First-principles data

Formula	Space group	System	Method	Remark	Result
RbYbSe2	R-3m	+1% biaxial strain in the (0001) plane, other dimensions held	r²SCAN	4f levels left out	calculated E_g (direct) 3.247 eV
PbTi2SnO6	Fm-3m, cubic	-	TASK	-	calculated E_g (direct) 1.860 eV
AgC4P3	Ima2, orthorhombic	-	HSE06+D3(BJ)	-	calculated E_g (direct) 0.482 eV; median energy of optical excitations 1.696 eV
Be2HgSSe2	Cmc21, orthorhombic	-	HSE06	-	calculated E_g (direct) 2.881 eV; hole conductivity effective mass (directional harmonic mean) 0.433 m0
Sc6WO12	R-3, rhombohedral	under biaxial strain of -2.4% in the (0001) plane	HSE06	-	calculated E_g (direct) 4.914 eV; mean in-plane stress σ_∥ (positive = tensile) -8.731 GPa
PbCd3SSe3	P3m1	-	r²SCAN	-	calculated E_g (direct) 1.579 eV
Sc4AlSiNO8	P21/c	on the lattice of Y4AlSiNO8	BLYP	-	calculated E_g (direct) 3.477 eV
Al3GaS4Te2	Cm	-	HSE06	-	calculated E_g (direct) 0.963 eV